Calculated properties

Crystal; Case; Method; Remark; (+1/0) charge transition level above the Si VBM [eV]
interstitial H near the interface of SiO2 on Si(001) under 1.5% biaxial tension; depth of 5.5 Å in amorphous SiO2 from interface 1, 1 O neighbor(s) in charge state +1, 1 Si neighbor(s) in charge state -1; HISS; "one site in one model; one charge is only metastable; the same calculation in HSE06 missed its lab check"; 1.65